Calculated properties

Calculations on a two-dimensional (2D) nanosheet of antimony telluride (Sb2Te3) in R-3m (1 layer) with RPBE+D3 yield an electron affinity of 4.0 eV.
Calculations on MoWSSe3 in Cm with GLLB-SC yield a hole mass (harmonic mean over directions) of 0.957 m_e.